[PBEsol] α-cristobalite SiO2(101) with 4.9 single silanols per nm², band of the Si-H stretch of SiH3 bonded to O (the lower in wavenumber of 2 such; one mode per cell) at the reacting site before the step O-SiH3* + H2O → O-SiH2(OH)* + H2 (earlier: SiH3(NiPr2) binds at O-H and loses NiPr2 as HNiPr2), 1.6 nm² cell (remark: not checked against measurements; rough, from few k-points): infrared intensity (per cell, summed over both in-plane directions) = 230 km/mol
[rev-vdW-DF2//r²SCAN+rVV10] (-111) surface of β-ZrF4, reaction Zr* + 4 F* + 2 HCl(g) → Zr vacancy + ZrF2Cl2(g) + 2 HF(g) at a top Zr atom (originally bonded to 6 F), periodic surface cell, 1.80 nm² in area (remark: r2SCAN+rVV10 missed its lab check on which materials etch): overall reaction energy per atom removed = 2.48 eV
[r²SCAN-D4//ωB97X-D3(BJ)] gas-phase reaction e + HOCO → CO2 + H⁺ + 2e, parent molecule: hydroxyformyl radical (remark: not checked against measurements): thermochemical threshold energy at 0 K = 13.61 eV
[ωB97M-V//r²SCAN+rVV10] amorphous Ta2O5 film surface with an areal OH density of 4.7/nm², reaction Ru(tmm)(CO)3 → Ru(tmm)(CO)2* + CO (Ru(tmm)(CO)3 = tricarbonyl(trimethylenemethane)ruthenium) at a full inhibitor layer of acetic acid (bound by AcOH + OH* → C2H3O2* + H2O; 3.9 per nm²), less one molecule per cell,, 1.27 nm² of surface per supercell (remark: not checked against measurements; one patch of a glass that a learned potential made; other bonds change too; the slab has a lower form): reaction energy (from the separated reactants to the adsorbed products) = 0.05 eV, reaction energy (from the separated reactants to the separated products) = 0.19 eV
[ωB97M-V//ωB97X-D3(BJ)] the gas-phase reaction Al(CH3CH(CH3)O)(CH3)2 + SiH(OSiH3)3 → Al(Si(OSiH3)3)(CH3CH(CH3)O)(CH3) + CH4, second reactant: a molecular model of a hydride; surface modeled: silica (remark: not checked against measurements; another of the model's groups binds in the highest saddle, which may lie too low): activation enthalpy at 298 K (from separated reactants, singlet path) = 135.5 kJ/mol
[ωB97M-V/SMD//B3LYP-D4 with 12 explicit outer waters] [Ta(C6H4O2)2(OH)(H2O)2] species in an aqueous medium, pentagonal bipyramidal, singlet, ligand bound by 4 phenolic O; ligand, in any protonation state: catecholate: total intrinsic atomic orbital charge on the outer waters = 0.24 e
[rev-vdW-DF2//r²SCAN+rVV10] amorphous Si3N4 substrate covered with NH2 at 4.3 per nm² and NH at 4.3 per nm², etch step (*N)SiF3 + HF(g) + H2O(g) → *NH + H2O(g) + SiF4(g) (HF breaking the last Si-N back bond, with H2O as the proton's relay; once the site has reacted with 2 HF; the site also has a dative bond to *NH2), attack on the 1.72 Å bond of Si, initially 1.61, 1.61 and 1.63 Å from its three F neighbours and 1.72 and 2.15 Å from its two N neighbours, 1.16 nm² slab cell (remark: not checked against measurements; one patch of a glass that a learned potential made; one site of one small amorphous model; the surface is metastable, as it has a lower form): co-adsorption energy of both molecules before reaction (negative if bound) = -1.10 eV
[ωB97M-V//ωB97X-D3(BJ)] the gas-phase dissociation SiMe2(SMe)⁺ → SiMe2 + SMe⁺ (remark: not checked against measurements): dissociation energy at 0 K = 5.85 eV
[HSE06 + Boltzmann transport with a constant mean free path] Sr-Au-In compound SrAu3In3 in No. 59, r2SCAN-optimized geometry with lattice parameters a < b < c (remark: not checked against measurements): transverse orbital magnetoresistance Δρ/ρ (averaged over three axes, with field times mean free path at 100 T nm) = 4.3 %, transverse orbital magnetoresistance Δρ/ρ (averaged over three axes, with field times mean free path at 1000 T nm) = 77 %, longitudinal orbital magnetoresistance Δρ/ρ (averaged over three axes, with field times mean free path at 100 T nm) = 2.8 %, longitudinal orbital magnetoresistance Δρ/ρ (averaged over three axes, with field times mean free path at 1000 T nm) = 31 %
[LAK + Boltzmann transport with a constant mean free path] LaAl4 in I4/mmm, r2SCAN structure (remark: the same calculation in r2SCAN missed its lab check): apparent carrier density from the size of the mean Hall coefficient at 295 K = 2.13 ×10²² cm⁻³, Hall mobility at 295 K per nm of mean free path = 2.15 cm²/(V s)
[HSE06 on r²SCAN+rVV10 geometries] polar orthorhombic HfO2 (space group 29) with cation-site Mg at 3.12% and compensating O vacancies on 1.56% of the O sublattice, (111) film with ε_xx = ε_yy = -3% in the film plane, one Hf31MgO63 SQS supercell, homogeneous reversal, former spacer layers carrying the polarization afterwards and former polar layers acting as spacers (remark: not checked against measurements): switching barrier = 33.3 meV per formula unit
[ωB97M-V//ωB97X-D3(BJ)] gas-phase dissociation Ge(NMe2)2⁻ → Ge(NMe2)⁻ + NMe2 (remark: not checked against measurements; a ground state's spin is unsure): dissociation energy at 0 K = 2.63 eV
[LAK ΔSCF on r²SCAN geometries] amorphous In-Ga-Zn oxide (In:Ga:Zn = 1:3:6), Ga atom (with a share of the trapped electrons; neighbours O at 1.91, 1.92 and 1.96 Å; nearest metal Zn at 2.49 Å; 1.54 Å from the defect) at an O vacancy holding one H (charge -1; as H on metal; the missing O was bonded to 1 Ga and 2 Zn; nearest metals Ga at 1.5 Å, Zn at 1.7 Å, Zn at 1.8 Å, Zn at 2.7 Å and Ga at 3.3 Å) (remark: not checked against measurements; a learned potential made the glass; metals trap two of the electrons, and in HSE06 such forms are almost never as stable as charge +1; without the cell's charged background, about 0.2 eV higher per unit of positive charge): core-level Ga 2p binding-energy shift (relative to its element's mean in the defect-free film) = -0.45 eV
[r2SCAN] amorphous indium gallium zinc oxide with an atomic ratio of In:Ga:Zn = 1:3:2, 12 In atoms, quenched structure 3, no defects (remark: not checked against measurements; a learned potential made the glass): standard deviation over atoms of the initial-state In 1s shift = 0.23 eV, lowest initial-state In 1s binding-energy shift (relative to their mean) = -0.52 eV, highest initial-state In 1s binding-energy shift (relative to their mean) = 0.32 eV
[r2SCAN] amorphous indium gallium zinc oxide with an atomic ratio of In:Ga:Zn = 2:1:1, O atom (bonded to 2 In and 1 Ga; 3.14 Å from the defect) at an O vacancy holding one H (charge -1; as H on metal; the missing O was bonded to 2 Ga and 1 Zn; nearest metals Ga at 1.7 Å, Ga at 1.9 Å, Zn at 2.4 Å, Ga at 2.6 Å and Ga at 3.7 Å) (remark: such values missed their lab check; a learned potential made the glass; the structure isn't a minimum in HSE06; metals trap two of the electrons, and in HSE06 such forms are almost never as stable as charge +1): quadrupole coupling C_Q of ¹⁷O = 4.67 MHz, field-gradient asymmetry η = 0.58
[optB88-vdW//rev-vdW-DF2] reaction Ir(cyclo[C(CHCH3)CHCHCHCH])(cod)* → Ir(cod)* + cyclo[C(CHCH3)CHCHCHCH]* on Al/Ir-terminated IrAl(110), cod: 1,5-cyclooctadiene (remark: this method puts whole depositions too far uphill): reaction energy (each species adsorbed separately) = -1.02 eV